First-principles data

Compound & Symmetry & Case & Method & Result \\
\hline
monoclinic Cs4Cu2Cd5S8 & C2, No. 5 & - & r2SCAN meta-GGA & density ρ 4.54 g/cc \\
rhombohedral V2IrC & R-3m, No. 166 & - & r2SCAN meta-GGA & bulk modulus B_0 291 GPa \\
tetragonal Ti4N4F & I4/mmm, No. 139 & - & r2SCAN meta-GGA & density ρ 4.89 g/cc; energy relative to competing phases 4 meV atom⁻¹; cohesive energy 6.46 eV atom⁻¹; DOS at E_F 0.30 per eV per atom \\
SrAg4Sb2 & R-3m & compare: mixture & PBEsol against the same mixture & ΔE vs. competing-phase mixture (PBEsol) 10 meV atom⁻¹ \\
Li5SbO5 & C2/m & - & HSE06 hybrid DFT & calculated VBM–CBM gap 4.92 eV \\
rhombohedral SiP2S6 & R3, No. 146 & - & r2SCAN+rVV10 & density ρ 2.54 g/cc; cohesive energy 3.73 eV atom⁻¹ \\
Cu4Au5Al & P4/m & - & r2SCAN meta-GGA & bulk modulus B_0 156 GPa \\
hexagonal Sc2AsSe & P6_3/mmc, No. 194 & - & r2SCAN meta-GGA & E_form -1.77 eV atom⁻¹ \\